DFT results

According to r2SCAN, orthorhombic In₂GaTe₂Se (space group Immm) has a density of states within about 0.2 eV of the Fermi level of 0.344 states/eV per atom. At the r2SCAN level, phoenicochroite (CrPb₂O₅) (+1.6% uniaxial strain along [100]) (remark: without LO-TO splitting) shows a top optical phonon of 906 cm⁻¹.